According to r2SCAN+D3(BJ)-ATM, a fluorine dopant on an oxygen site (F_O) (4-fold site) in Na4SeSO8 (#22) (sublattice concentration 1/16) (remark: doubtful: it includes the strain energy of another functional's geometry) has a ΔE_sub of -0.30 eV. At the PBEsol level, Sb substituting for Nb (site 1 of 2) in TaNb3Se8 (P2/m) (1 in 6) shows a ΔE_sub of 2.08 eV.